First-principles data

crystal & symmetry & method & net moment [μB per atom] \\
\hline
GaSiP & #8 & HSE06 & 0.00 \\